Computed values

- Al₂S₂Se in No. 109, neutral vacancy on the Al sublattice, 40 atoms per supercell: LDA (remark: doubtful) calculated widest band gap in the vicinity of the Fermi level 1.423 eV
- ordered Ta₀.₅Nb₁.₅O₅ in No. 1, neutral vacancy on the O sublattice (site 10 of 10), 28 atoms per supercell: WC calculated widest band gap in the vicinity of the Fermi level 1.460 eV, calculated electronic gap between occupied and empty levels 0.322 eV
- BeV2O6 in C2: r²SCAN calculated widest band gap in the vicinity of the Fermi level 2.769 eV, calculated electronic gap between occupied and empty levels 2.769 eV
- rubidium cadmium tin telluride Rb₂CdSnTe₄ in No. 121, neutral F at an interstitial site, 32 atoms per supercell: HSE06 calculated widest band gap in the vicinity of the Fermi level 1.592 eV, calculated electronic gap between occupied and empty levels 0.000 eV
- lead oxide Pb₃O₄ in No. 135: HSE06 calculated widest band gap in the vicinity of the Fermi level 2.171 eV, calculated electronic gap between occupied and empty levels 2.171 eV; vs measured: band gap = 2.25 eV (red lead)
- Zn3SeTe2 in Pmm2: r2SCANh calculated widest band gap in the vicinity of the Fermi level 1.981 eV, calculated electronic gap between occupied and empty levels 1.981 eV
- K2LiSb in Cmcm, neutral Li interstitial, 32-atom cell: HSE06 (remark: doubtful: the moment doesn't fit the electron count, so bands are partly filled on this k-mesh) calculated widest band gap in the vicinity of the Fermi level 1.184 eV, calculated electronic gap between occupied and empty levels 0.000 eV, cell spin magnetic moment 0.750 Bohr magnetons, largest local spin magnetic moment μ_spin 0.067 Bohr magnetons
- tetragonal BaMoO₄, Mg dopant on a Mo site, on 1 of 4 sublattice sites: GW (G₀W₀@r2SCAN) (remark: doubtful: the result may owe much to the strain of another method's geometry) calculated widest band gap in the vicinity of the Fermi level 2.992 eV, calculated electronic gap between occupied and empty levels 2.992 eV; vs measured: undoped BaMoO4 (scheelite, I41/a): optical gap = 4.5 eV (powder, ball-milled 5 h at 500 rpm, crystallite size 24 nm, UV-Vis absorption)
- ordered Ge₀.₄Si₀.₆ in No. 80: MGGAC calculated widest band gap in the vicinity of the Fermi level 1.190 eV, calculated electronic gap between occupied and empty levels 1.190 eV
- scandium indium gallium nitride Sc₂In₃Ga₃N₈ in No. 156, B dopant on a Ga site (site 1 of 3), on 1 of 12 sublattice sites: PBEsol calculated widest band gap in the vicinity of the Fermi level 0.441 eV, calculated electronic gap between occupied and empty levels 0.441 eV
- ilmenite-type ZnGeO₃ in No. 148: PBEsol0 calculated widest band gap in the vicinity of the Fermi level 5.006 eV, calculated electronic gap between occupied and empty levels 5.006 eV
- sodium gold oxide Na₃AuO₂ in No. 136: r2SCANh calculated widest band gap in the vicinity of the Fermi level 2.798 eV, calculated electronic gap between occupied and empty levels 2.798 eV